Calculated properties

Formula & Space group & System & Theory & Result \\
\hline
Fe$_{2}$GeMn & - & (110) thin film, ~8 Å thick, outermost Fe replaced by Co & DFT-HSE06 & total magnetic moment per atom 2.13 μB/atom \\
hexagonal AsAuC$_{2}$Mn$_{4}$ & P-6m2, No. 187 & neutral C-site vacancy (V$_{\mathrm{C}}$), 32-atom supercell, referenced to the pure elements & DFT-PBEsol & E$_{f}$ 1.34 eV \\
Ra2CaSeO6 & Fm-3m & neutral Ra vacancy, 40-atom cell, from the pure elements & DFT-r2SCAN & E$_{f}$ 9.19 eV \\
Ti2Pd3 & C2/m & Ag substituting for Ti, 1 in 12 & DFT-PBEsol & electronic DOS in a window of about ±0.4 eV centered on the Fermi energy 0.819 states/eV per atom \\
monoclinic InSbTe$_{3}$ & Cm, No. 8 & - & HSE06+D3(BJ) & volume 30.1 A^3/atom \\
Ti2W2CoPt3Si8 & C2/m & - & DFT-r2SCAN & E$_{form}$ -0.37 eV/atom \\
NbS$_{6}$Sn$_{2}$ & - & isolated sheet & DFT-HSE06 & work function 6.14 eV \\
orthorhombic BaPd4B & Pnma, #62 & neutral Pd interstitial (Pd_i), 24-atom cell & DFT (LDA) & electronic DOS in a window of about ±0.4 eV centered on the Fermi energy 0.307 states/eV per atom \\
rhombohedral Rb2KAg3Sb2 & R-3m, #166 & neutral K-on-Ag antisite defect (K_Ag), 32-atom cell & DFT-r2SCAN & maximum displacement of a host atom from its unrelaxed position 0.494 angstrom \\
rhombohedral AlBiS$_{2}$(11-20) slab & R-3m, No. 166 & film 8.7 angstroms in thickness & mBEEF & electronic DOS in a window of about ±0.2 eV centered on the Fermi energy 0.229 states/eV per atom \\
tetragonal PtRu$_{4}$Sc$_{5}$(101) slab & P4/mmm, No. 123 & film 9.4 angstroms in thickness & DFT-HSE06 & work function 3.39 eV \\
Pt5S4Se3Te3 & P1 & Cl substituting for S (site 4 of 4), 1 in 8 & rev-vdW-DF2 & electronic DOS in a window of about ±0.4 eV centered on the Fermi energy 0.295 states/eV per atom \\